- (10-11) Ni3Ir2 surface (space group R-3m), 6.8 Å film: r2SCAN meta-GGA work function 4.85 eV